Q: What does DFT-r2SCAN give for monoclinic Bi(TeO3)F [P2_1, No. 4]?
A: The clamped-ion dielectric permittivity ε(∞) is 4.56.

Q: What does r2SCAN+rVV10 give for a H interstitial defect in tetragonal Ba2Sb [I4/mmm, No. 139]?
A: The binding energy (BE) of one additional H atom is 1.18 eV, the volume occupied by a single inserted H atom is -0.3 Å^3 and the difference in total cell magnetic moment (with minus without one interstitial H atom) is 0.90 μ_B.